Computed values

(211)-oriented TaNb4Ge3 surface in I4/mcm, no. 140
functional: r2SCAN
WF: 4.3 eV

ScInS3 in Cmc21
functional: r²SCAN+rVV10
b-axis κl at T = 300 K obtained by solving the BTE with the r²SCAN functional: 1.36 W m-1 K-1
cutoff MFP giving half of the total lattice thermal conductivity at 300 K by the BTE with the r2SCAN meta-GGA: 50.5 nm
isotropic average of the lattice thermal conductivity tensor at 300 K without isotopic disorder (phonon Boltzmann equation, r2SCAN meta-GGA): 4.93 W m-1 K-1
proportion of heat-carrying phonon scattering due to four-phonon interactions in an r2SCAN BTE calculation at 300 K: 13.9 %

CsTlPb in Cm
functional: r2SCAN
volume per atom: 45 Å3/atom

Ba3Nb2O8 in R-3, no. 148
functional: r2SCAN
ρ: 5.31 g/cm3
signed distance to the hull of all other phases (positive above): 24 meV per atom
cohesive energy per atom: 6.37 eV/atom

CsGeTaS5 in P-1, no. 2
functional: r2SCAN
K0: 17 GPa

LiRuIn2 in Fm-3m
functional: r2SCAN
ratio of the second-largest to the largest principal plasma energy: 1
solar absorption efficiency of a flat surface: 36 %
daylight transmittance at a film thickness of 10 nm: 35 %
−ε1/ε2 at 532 nm: 0.304
reflectance R at λ = 532 nm: 51 %
reflectance difference between polarizations at 532 nm: 0 points

delafossite AgFeO2 in R-3m, (01-12) surface
functional: r²SCAN+U
ionization potential: 5.4 eV

Gd2Mn2Si2C in C2/m, no. 12
functional: r2SCAN
ρ: 6.94 g/cm3
signed distance to the hull of all other phases (positive above): -28 meV per atom
cohesive energy per atom: 5.10 eV/atom
electronic density of states at the Fermi level N(EF): 0.38 per eV per atom

Mg2GeO4 in Pnma, no. 62
functional: r2SCAN
theoretical band gap Eg: 4.3 eV
experimental value: Mg2GeO4 (spinel, Fd-3m): optical gap 5.1 eV (film, spectroscopic ellipsometry)

LiLa2RuO6 in P21/c, no. 14
functional: PBEsol, on the structure from r²SCAN
ε∞ (PBEsol): 7.55

γ-In2Se3
functional: HSE06
theoretical band gap Eg: 2.0 eV
experimental value: band gap 1.81 eV (γ)

HfSi2O6 in C2/c, no. 15
functional: PBEsol
total magnetic moment per atom: 0.0 Bohr magnetons per atom

ZrNb3C4 in R-3m, no. 166
functional: r2SCAN
electron-phonon resistivity at 300 K: 35 μΩ·cm

CaAg2SiSe4 in I222, no. 23
functional: r²SCANh
remark: without LO-TO splitting
ω_max(Γ): 416 cm⁻¹

Er5HgTl3 in P63/mcm
functional: Meep, on r²SCAN
wire grid polarizer contrast ratio at 365 nm: 22.0 dB
wire grid polarizer transmission (365 nm): 65 %

Sr2CuGeSi2 in Fmmm, no. 69
functional: r2SCAN
electron-phonon resistivity at 300 K: 46 μΩ·cm

Ba3Sn2 in P4/mbm
functional: r2SCAN
remark: the magnetic order is undecided
total magnetic moment per atom: 0.1 Bohr magnetons per atom

Ruddlesden-Popper Sr3Cr2O7 in I4/mmm, no. 139
functional: r²SCAN+U
volume per atom: 12 Å3/atom

Be2SnSiP4 in I-4, no. 82
functional: r²SCAN, quasi-harmonic to first order
αV/3 at 300 K (r2SCAN): 5.0 ppm/K
mean linear CTE (300–1000 K, r2SCAN): 6.5 ppm/K
r2SCAN Grüneisen parameter γ at 300 K: 0.72
r2SCAN thermal pressure coefficient at 300 K: 1.28 MPa/K
coefficient of thermal expansion αa in the a direction at 300 K calculated with r2SCAN: 4.8 ppm/K
linear thermal expansion coefficient along the b axis at 300 K (r2SCAN): 4.8 ppm/K

MnPtSO6 in P-31c, no. 163
functional: r²SCAN+U
K0: 156 GPa

Cs3Nd(PO4)2 in P21/m, no. 11, temperature: 300
functional: HSE06
HSE06 lattice thermal conductivity κ_lat in the c direction at 300 K from the phonon Boltzmann equation: 0.63 W m-1 K-1

Ag2Mo2O7 in P-1
functional: BSE on r²SCAN
O K-edge linear dichroism: 3.04 Mb
energy of the first O K-edge peak below the conduction band minimum (BSE): 0.4 eV

Ta4Nb4Ru in R3, no. 146
functional: r²SCAN+rVV10
total magnetic moment per atom: 0.0 Bohr magnetons per atom

Ca2TiO4 in Pbca
functional: HSE06
theoretical minimum vertical gap between the valence and conduction bands: 4.02 eV
ρ: 3.69 g/cm3
signed distance to the hull of all other phases (positive above): 48 meV per atom